RPBE//r2SCAN+rVV10 predicts that the reaction MeSH → CH3S* + H* (MeSH = methanethiol) on bare Ru(0001) (1.01 nm² cell) (remark: not checked against measurements) has a ΔEr for forming the adsorbed products from the non-interacting reactants of -1.99 eV.
rev-vdW-DF2 gives the reaction Ti(CH3CH(CH3)O)2* → Ti(CH3CH(CH3)O)(CH3C(CH3)O)* + H* on Si-terminated C54-TiSi2(111) (remark: this method puts whole depositions too far uphill) a ΔE_rxn (species adsorbed separately) of 0.36 eV.
RPBE//rev-vdW-DF2 gives HCl* → Cl* + H* on Cl-precovered Ir(111) (6.8 Cl atoms/nm²) (supercell area of 1.03 nm²) (remark: not checked against measurements; an adsorbed state may be short-lived) a ΔE_rxn (species adsorbed separately) of -0.41 eV.
RPBE//rev-vdW-DF2 gives the reaction MoO2Br2* + BH2* → MoO2Br* + BH2Br* on Mo(321) (remark: this method puts whole depositions too far uphill) a ΔE_rxn (species adsorbed separately) of 1.01 eV.
r2SCAN+rVV10 gives the reaction CH3* + H* → CH4(g) (recombinative desorption) at two top atoms that surface each other across a trough (Ge-CH3 and Ge-H) on Si(110) surface with its remaining dangling bonds terminated by H (1.25 nm² supercell) (remark: not checked against measurements; a state with two lone dangling bonds may have a lower, spin-polarized form) an E_rxn to fully separated products of 1.29 eV, a reaction energy ΔE before by-product desorption, products adsorbed of 1.19 eV and an energy required to desorb the gaseous product of 0.10 eV.
PBE0-D3(BJ) on r2SCAN+rVV10 geometries gives the reaction Si-O + H2O → Si-OH + H-O of one molecule with one Si-O bond in densified non-crystalline SiO2 (one bond selected for low E_product, r = 1.64 Å, θ(Si–O–Si) = 123°, nearest neighbors of attacked Si: 4 O, of leaving O: 2 Si) (remark: the same calculation in r2SCAN+rVV10 missed its lab check on reaction energies; the glass is a bond-switching model) a net reaction energy E_rxn (reference: molecule in vacuum and empty glass matrix, negative values favorable) of -0.86 eV.
ωB97M-V//r2SCAN+rVV10 predicts that the reaction [C4H8O]* + Ru(dmbd)(CO)3 → [C4H8O]Ru(dmbd)(CO)2* + CO (Ru(dmbd)(CO)3 = tricarbonyl(2,3-dimethylbutadiene)ruthenium) at a full inhibitor layer of butanal (bound by butanal → C4H8O*; 0.9 per nm²) on non-crystalline Si3N4 with 4.3 surface NH2 and 4.3 surface NH per square nanometer (surface cell area 1.16 nm²) (remark: not checked against measurements; a spectator ligand has slipped on or left its metal; its edge-sharing tetrahedra may be unusually reactive; one patch of a glass that a learned potential made; the slab has a lower form) has a ΔEr for forming the adsorbed products from the non-interacting reactants of 1.47 eV and a ΔE, separated reactants → separated products of 1.75 eV.
rev-vdW-DF2//r2SCAN+rVV10 gives the reaction Hthd → thd* + H* (by O-H scission; Hthd = 2,2,6,6-tetramethyl-3,5-heptanedione (enol)) on clean Cu(111) surface (surface cell area 1.48 nm²) (remark: not checked against measurements) a ΔEr for forming the adsorbed products from the non-interacting reactants of -0.55 eV.
rev-vdW-DF2 predicts that the formation of cyclo[CH2CH2CH2CH2CH2CH2CH2CH]* and H* from cyclo[CH2CH2CH2CH2CH2CH2CH2CH2]* on the Si termination of IrSi(011) (lattice constants b < a < c) (remark: not checked against measurements) has a ΔE_rxn (species adsorbed separately) of -0.39 eV.
rev-vdW-DF2 predicts that splitting of chemisorbed CH3CH into adsorbed CH3C and a hydrogen adatom on Si-terminated TaSi2(10-12) (remark: not checked against measurements) has a ΔE_rxn (species adsorbed separately) of -0.24 eV.
r2SCAN+rVV10 predicts that the reaction triazole → C2H2N3* + H* (by N-H scission; triazole = 1,2,4-triazole) on bare W(110) (1.13 nm² cell) (remark: not checked against measurements) has an E(adsorbed products) − E(separated reactants), with the surface annealed of -2.97 eV.
optB88-vdW//r2SCAN+rVV10 predicts that the reaction OH* + Hhfac → hfac* + H2O (Hhfac = hexafluoroacetylacetone (enol)) on amorphous HfO2 surface bearing 6.7 OH groups per nm² (surface cell area 1.19 nm²) (remark: not checked against measurements; one patch of a glass that a learned potential made) has a ΔEr for non-interacting reactants going to non-interacting products, with the surface annealed of -1.05 eV.
r2SCAN+rVV10//rev-vdW-DF2 predicts that the dissociation of Ta(NH2)Br* into Ta(NH2)* and Br* on N-terminated ε-TaN(10-11) (remark: this method puts whole depositions too far uphill) has a ΔE_rxn (species adsorbed separately) of 0.16 eV.
rev-vdW-DF2 gives the surface step SiClI(ads) → SiI(ads) + Cl(ads) on CsCl-structured RuSi(110) with mixed Ru/Si termination (remark: not checked against measurements) a ΔE_rxn (species adsorbed separately) of 0.39 eV.
r2SCAN+rVV10 gives the reaction Ru(tmm)(CO)3 → Ru(tmm)(CO)2* + CO* (Ru(tmm)(CO)3 = tricarbonyl(trimethylenemethane)ruthenium) at a full inhibitor layer of acetylacetone (enol) (bound by Hacac → C5H7O2* + ½ H2; 2.4 per nm²) on clean Pt(111) surface (surface cell area 1.67 nm²) (remark: not checked against measurements) a ΔEr for forming the adsorbed products from the non-interacting reactants of -0.82 eV.
optB88-vdW//rev-vdW-DF2 predicts that the reaction Rh(C2H4)2(Cp)* → Rh(cyclo[CCHCHCHCH])(C2H4)2* + H* on Si-terminated MnP-type RhSi(011) (axes b < a < c) (remark: this method puts whole depositions too far uphill) has a ΔE_rxn (species adsorbed separately) of -0.95 eV.
RPBE//rev-vdW-DF2 predicts that CHCHC* → CCHC* + H* on Rh(111) precovered with 2.0 CN/nm² (supercell area of 1.01 nm²) (remark: not checked against measurements) has a ΔE_rxn (species adsorbed separately) of 0.38 eV.
r2SCAN+rVV10//rev-vdW-DF2 predicts that *Mo(HCl)(NH2)Cl3 → *Mo(NH2)Cl3 + *HCl on β-Mo2N(001) (Mo/N-terminated) (remark: this method puts whole depositions too far uphill; may include the slab's own magnetism) has a ΔE_rxn (species adsorbed separately) of -0.07 eV.
ωB97M-V//r2SCAN+rVV10 predicts that the reaction SiH4 → SiH3* + H* (opening one of the surface's Si-Si bonds) on H/Si(110) (1 H on each first-layer Si) (surface cell area 1.25 nm²) (remark: not checked against measurements) has a ΔEr for forming the adsorbed products from the non-interacting reactants of 0.80 eV.
optB88-vdW//r2SCAN+rVV10 gives the reaction HfCl4 → HfCl3* + Cl* at a full inhibitor layer of (dimethylamino)trimethylsilane (bound by SiMe3(NMe2) → SiC4H12N* + CH3*; 0.9 per nm²) on unpassivated a-Al2O3 slab without adsorbates (surface cell area 1.11 nm²) (remark: not checked against measurements; in the adsorbed product the ligand only bridges to the surface; one patch of a glass that a learned potential made) a ΔEr for forming the adsorbed products from the non-interacting reactants of -1.81 eV.
rev-vdW-DF2 gives acetylacetonate dissociation into CH3CCHC(CH3)O and O on the Co/Si-terminated (100) surface of CoSi (acac: acetylacetonate) (remark: not checked against measurements) a ΔE_rxn (species adsorbed separately) of -0.05 eV.
r2SCAN+rVV10//rev-vdW-DF2 predicts that CH3I* -> CH3* + I* on γ-TiAl(110) with Al termination (remark: not checked against measurements; the slab's lower magnetic state isn't used) has a ΔE_rxn (species adsorbed separately) of -1.14 eV.
RPBE//r2SCAN+rVV10 gives the reaction hexyne → C6H9* + H* (by C-H scission, with the H going to the surface's N; hexyne = 3-hexyne) on clean TiN(100) (surface cell area 1.16 nm²) (remark: not checked against measurements) a ΔEr for forming the adsorbed products from the non-interacting reactants of 1.11 eV.
optB88-vdW//rev-vdW-DF2 gives the decomposition of SiH4* into SiH3* and H* over the Mo/Si-terminated (110) facet of MoSi2 in its tetragonal phase (remark: not checked against measurements) a ΔE_rxn (species adsorbed separately) of -0.03 eV.
rev-vdW-DF2 gives the reaction Al(N(CH3)2)3I* → Al(N(CH3)2)2I* + N(CH3)2* on Al-terminated Al3Ta(110) (remark: this method puts whole depositions too far uphill) a ΔE_rxn (species adsorbed separately) of -1.14 eV.
ωB97M-V//r2SCAN+rVV10 gives the etch step *OH + *OH → *O + H2O(g) (H2O forming from OH and a neighbouring OH; once the site has reacted with 2 HF) on tetragonal SrTiO3(001) exposing a bare TiO2 surface plane (1.21 nm² supercell) (remark: not checked against measurements; the initial surface may have a lower form) a ΔE to the separated products of 1.38 eV and an E_rxn to the adsorbed product state of 0.85 eV.
rev-vdW-DF2 gives the reaction Mo((CH3)3CN)2(N(CH3)2)* → Mo((CH3)3CN)(N(CH3)2)* + (CH3)3CN* on Si-terminated Mo3Si(110) (remark: this method puts whole depositions too far uphill) a ΔE_rxn (species adsorbed separately) of -0.65 eV.
RPBE//rev-vdW-DF2 gives the elementary step Al(CH3)3I* + * → Al(CH3)2I* + CH3* on Al-terminated Al3Ti(110) (remark: this method puts whole depositions too far uphill; an adsorbate has partly split) a ΔE_rxn (species adsorbed separately) of -0.20 eV.
r2SCAN+rVV10//rev-vdW-DF2 predicts that the elementary step CHNH2* → CHNH* + H* on the Si-terminated (210) surface of HfSi (cell with b < c < a) (remark: not checked against measurements) has a ΔE_rxn (species adsorbed separately) of 0.29 eV.
rev-vdW-DF2 gives the reaction MoH2* → MoH* + H* on Si-terminated Mo5Si3(110) (remark: this method puts whole depositions too far uphill) a ΔE_rxn (species adsorbed separately) of -0.04 eV.